Computed values

formula	space group	case	method	remark	result	lab value
trigonal Cd3MgZn2O6	P31m	+1% uniaxial strain along [11-20]	MACE-MPA-0 (machine-learned potential)	-	volume 15 Å³ per atom	-
monoclinic HfTiV2O8	Cm	-	GGA-PBEsol	-	lattice constant a 12.40 Å; lattice constant b 3.777 Å; lattice constant c 6.545 Å; density 5.178 g/cm³; mean distance to the nearest neighbour 1.845 Å; β of the conventional cell 107.3 °	-
monoclinic SnSi5C6	C2	-	HSE06@PBE	-	calculated band gap 2.3 eV	-
tetragonal Ta3Ti2C5	I4/mmm	-	LAK	doubtful: it includes the strain energy of another functional's geometry	energy of formation -0.8 eV per atom	-
SrPdO2	P4/mmm	+1% biaxial strain in the (100) plane	GGA-PBEsol	-	lattice constant c 3.424 Å; density 6.680 g/cm³; mean distance to the nearest neighbour 2.175 Å; shortest distance from O to its first shell of neighbours 2.009 Å; longest distance from O to its first shell of neighbours 2.042 Å; strain normal to the (100) plane -0.630 %	-
monoclinic PbGeSiS6	P2	-	GGA-PBE	doubtful	volume 33 Å³ per atom	-
monoclinic Hf2ZrTiO8	Pm	-	HSE06 hybrid DFT	-	calculated band gap 4.7 eV	-
pyrite platinum diphosphide	-	-	GGA-PBE	-	mean electron mass 0.21 electron masses	-
ZnAl6SiN8	Pm	-0.75% biaxial strain in the (010) plane	PBE+D3	-	calculated smallest direct gap 3.961 eV	-
orthorhombic Hf3GeO8	Amm2	-	GGA-PBE	-	mean electron mass 0.62 electron masses	-
Ag3Cu3Al2	R-3m	-	EAM (force field)	-	lowest optical phonon at the zone centre (negative if imaginary) 55.36 cm⁻¹	-
wurtzite AlAs	P63mc	-	DFT-LDA	-	calculated band gap 1.7 eV	AlAs (cubic, F-43m): band gap = 2.16 eV (indirect)